Calculated properties

With DFT-r2SCAN, we obtain for Ga2C (P63/mmc) (remark: without LO-TO splitting) a highest Γ-point phonon frequency of 542 1/cm. Calculations on ordered Sr0.75Ca0.25O (Pm-3m) (+1% uniaxial strain along [001], other dimensions held) with mBEEF yield a strain-induced change in total energy of 0.874 meV/atom and a uniaxial stress σ (positive in tension) of 1.711 GPa. Calculations on AuGeIn (F-43m) with optB88-vdW yield a mean atomic volume of 23.7 Å³ per atom. With OFR2, we obtain for Au2Co2Mo (P-3m1) a magnetic moment of 0.53 μ_B/atom. Calculations on Co2CuTa2V (C2/m) with HSEsol yield a mean atomic volume of 12.8 Å³ per atom. Calculations on AlCu2Mn (Fm-3m) (on the lattice of MnNi2Al) with DFT-HSE06 yield a near-Fermi-level density of states (DOS, window half-width ≈ 0.2 eV) of 0.258 states/eV per atom, a degree of spin polarisation around E_F of -16.38 % and a max. atomic spin moment m_s of 4.125 μ_B. When unstrained AlCu2Mn (Heusler, Fm-3m) is measured, the ordered moment is 4 μB (for Mn). Calculations on H (hydrogen) (Pa-3) (at 4 GPa) with HSE06+D3 (remark: doubtful: the pseudopotential, basis or grid may have caused an error) yield a mass density of 0.264 g/cm3. When H2 (solid, P63/mmc) at ambient pressure is measured, the density is 0.087 g/cm³ (14 K). With MACE-MPA-0 (machine-learned potential), we obtain for SrSnO3 (Imma) an E_form of -2.38 eV per atom.